Computed values

Calculations on a Zn atom (with a share of the trapped electrons; neighbours O at 1.85 and 2.10 Å; nearest metal Zn at 2.42 Å; 3.02 Å from the defect) at interstitial H (charge -1; as a hydroxyl; nearest metals Zn at 2.4 Å, Zn at 2.4 Å, In at 2.6 Å, Zn at 2.7 Å and In at 2.9 Å) in amorphous In-Zn oxide (In:Zn = 1:5) with LAK on r2SCAN geometries (remark: such values missed their lab check; a learned potential made the glass; it may ionize in a larger cell; metals trap two of the electrons, and in HSE06 such forms are almost never as stable as charge +1; the sign means little, as η is near 1) yield a zinc-67 quadrupolar coupling C_Q of 42.5 MHz and a η_Q of 0.99.
Calculations on a Zn atom (bonded to 4 O; 3.20 Å from the defect) at two interstitial H from a split H2 (charge 0; as one H on metal and a hydroxyl; the metals nearest to either H are Zn at 1.7 Å, Zn at 1.8 Å, Ga at 2.3 Å, Zn at 2.5 Å and In at 2.7 Å) in amorphous In-Ga-Zn-O (In:Ga:Zn = 1:3:6) with HSE06 on r2SCAN geometries (remark: such values missed their lab check; a learned potential made the glass; the sign means little, as η is near 1) yield a zinc-67 quadrupolar coupling C_Q of -15.1 MHz.
With LAK on r2SCAN geometries, we obtain for a Zn atom (bonded to 4 O; 3.47 Å from the defect) at an O vacancy holding one H (charge +1; as H on metal; the missing O was bonded to 4 Zn; nearest metals Zn at 1.9 Å, Zn at 1.9 Å, Zn at 2.0 Å, Zn at 2.5 Å and Zn at 3.5 Å) in a-InZnO (In:Zn = 1:2) (remark: such values missed their lab check; a learned potential made the glass) a zinc-67 quadrupolar coupling C_Q of -22.7 MHz.
Calculations on a Zn atom (bonded to 5 O; 3.08 Å from the defect) at an O vacancy holding one H (charge -1; as H on metal; the missing O was bonded to 4 In; nearest metals In at 2.0 Å, In at 2.2 Å, In at 2.3 Å, In at 2.6 Å and Zn at 3.5 Å) in a-InZnO (In:Zn = 2:1) with DFT (r2SCAN) (remark: such values missed their lab check; a learned potential made the glass; it may ionize in a larger cell; metals trap two of the electrons, and in HSE06 such forms are almost never as stable as charge +1) yield a zinc-67 quadrupolar coupling C_Q of 22.8 MHz and a η_Q of 0.24.
Calculations on a Zn atom (bonded to 4 O; to 5 O without the defect; 3.57 Å from the defect) at an O vacancy (charge 0; the missing O was bonded to 3 In and 1 Zn; nearest metals Zn at 1.9 Å, In at 1.9 Å, In at 2.1 Å, In at 2.3 Å and Ga at 3.3 Å) in amorphous In-Ga-Zn-O (In:Ga:Zn = 2:1:3) with DFT (r2SCAN) (remark: such values missed their lab check; a learned potential made the glass) yield a zinc-67 quadrupolar coupling C_Q of 12.3 MHz and a η_Q of 0.46.
With LAK on r2SCAN geometries, we obtain for a Zn atom (bonded to 5 O; 3.64 Å from the defect) at an O vacancy holding one H (charge -1; as H on metal; the missing O was bonded to 1 Ga and 3 Zn; nearest metals Zn at 1.7 Å, Ga at 1.9 Å, Zn at 1.9 Å, Zn at 2.0 Å and Zn at 3.5 Å) in amorphous Ga-Zn oxide (Ga:Zn = 1:2) (remark: such values missed their lab check; a learned potential made the glass; it may ionize in a larger cell; metals trap two of the electrons, and in HSE06 such forms are almost never as stable as charge +1) a zinc-67 quadrupolar coupling C_Q of 16.7 MHz.
Calculations on a Zn atom (bonded to 4 O; 3.38 Å from the defect) at an O vacancy holding two H (charge +2; as one H on metal and a hydroxyl; the missing O was bonded to 4 Zn; nearest metals Zn at 1.9 Å, Zn at 1.9 Å, Zn at 2.1 Å, Zn at 3.2 Å and Zn at 3.4 Å) in a-InZnO (In:Zn = 1:3) with HSE06 on r2SCAN geometries (remark: such values missed their lab check; a learned potential made the glass) yield a zinc-67 quadrupolar coupling C_Q of -15.3 MHz.
With LAK on r2SCAN geometries, we obtain for a Zn atom (bonded to 4 O; 2.02 Å from the defect) at an O vacancy (charge +2; the missing O was bonded to 2 In and 2 Zn; nearest metals Zn at 1.8 Å, Zn at 2.0 Å, In at 2.4 Å, In at 2.4 Å and Ga at 3.1 Å) in amorphous In-Ga-Zn oxide (In:Ga:Zn = 5:1:3) (remark: such values missed their lab check; a learned potential made the glass; includes a lasting rearrangement of the glass; the sign means little, as η is near 1) a zinc-67 quadrupolar coupling C_Q of 15.3 MHz.